At the rev-vdW-DF2 level, the elementary step Rh(C2H4)* + * → Rh* + C2H4* on Rh(100) (remark: this method missed its lab check; an earlier saddle may be higher) shows an activation barrier from the adsorbed reactant of 0.37 eV.